Calculated properties

rutile GeO2 (P42/mnm)
functional: DFT (r2SCAN)
mass density: 6.197 g/cc
average nearest-neighbor distance: 1.881 Å
lattice constant a: 4.414 Å
unit-cell parameter c: 2.878 Å
mean bond length between the Ge site and its 6 nearest neighbours: 1.891 Å
measured: density = 6.2777 g/cm³ (rutile, 298 K, X-ray density), a = 4.403, c = 2.865 Å (rutile)

iron oxide (Fe2O) (P-3m1, trigonal)
functional: DFT (r2SCAN)
mass density: 6.743 g/cc
average nearest-neighbor distance: 2.091 Å
lattice constant a: 2.761 Å
unit-cell parameter c: 4.764 Å
mean bond length between the Fe site and its 3 nearest neighbours: 2.091 Å

TaMnCoAl intermetallic (F-43m, cubic)
functional: DFT (r2SCAN)
hole conductivity effective mass (directional harmonic mean): 0.673 m_0

La2AgPtGa4Al8 (I4/mmm, tetragonal)
functional: DFT (r2SCAN)
K0: 92 GPa